DFT results

r2SCAN meta-GGA gives a Ga atom (bonded to 5 O; to 6 O without the defect; 2.36 Å from the defect) at an O vacancy (charge 0; the missing O was bonded to 2 In and 2 Ga; nearest metals In at 1.6 Å, Ga at 2.0 Å, Ga at 2.4 Å, In at 2.6 Å and Zn at 2.9 Å) in amorphous InGaZnO4 (remark: such values missed their lab check; a learned potential made the glass) a quadrupole coupling C_Q of ⁷¹Ga of 14.1 MHz and a field-gradient asymmetry η of 0.62.